Computed values

Calculations on ZrP2O6F2 in P-3m1, no. 164 with rev-vdW-DF2 yield a B0 of 38 GPa.
Calculations on Mo4V intermetallic in I4/m, no. 87 with DFT-r2SCAN yield a volume of 15.2 Å3/atom.
With SevenNet-0 (machine-learned potential), we obtain for PbZn5Se6 (lead zinc selenide) in P3m1, no. 156 a C44 of 7.52 GPa, a νH of 0.372, an aggregate compressional wave velocity VP of 3.545 km s⁻¹, a transverse wave speed cT in a polycrystalline solid of 1.600 km s⁻¹ and a Debye temperature derived from elastic moduli of 182.0 K.
With DFT-r2SCAN, we obtain for Ti3Cu2Al4 in C2/m a length of lattice vector a of 9.327 Å, a b of 4.248 Å, a lattice parameter c of 7.900 Å, a theoretical density of 4.661 g/cm^3, a mean nearest-neighbor separation of 2.516 Å and a conventional unit cell angle β of 120.5 degrees.
With DFT-PBEsol, we obtain for CuHg2InS4 (copper mercury indium sulfide) in Cm, no. 8 (-2.4% biaxial strain in the (100) plane) a volume of 22.4 Å3/atom.
With rev-vdW-DF2, we obtain for As2Se5 in C2/m a ΔHf of -0.03 eV per atom.
Calculations on CaIn2Bi2 in P63/mmc with DFT-PBEsol yield a ΔHf of -0.30 eV per atom.
Calculations on Ca3Cu2Cd2P4 in P-3m1 with DFT-HSE06 yield a calculated minimum direct band gap of 1.507 eV.
Calculations on ordered Cs0.25K0.25Na0.5MgBi in I4mm, no. 107 with DFT-r2SCAN yield a volume of 34.3 Å3/atom.
With DFT-HSE06, we obtain for Nb3Mo2VC2N4 in Cm, no. 8 a calculated band gap Eg of 0.00 eV.
Calculations on Ta2CoNiSi4 in Pm with DFT-r2SCAN yield a theoretical density of 9.493 g/cm^3, a mean nearest-neighbor separation of 2.393 Å, a length of lattice vector a of 4.935 Å, a b of 3.808 Å, a lattice parameter c of 6.000 Å and a conventional unit cell angle β of 113.3 degrees.
With DFT-HSE06, we obtain for ordered Cs0.5K0.5TlSe2 in I422, no. 97 (I422 order with 100% unlike pairs) a length of lattice vector a of 8.538 Å, a lattice parameter c of 7.244 Å, a theoretical density of 5.639 g/cm^3 and a mean nearest-neighbor separation of 2.918 Å.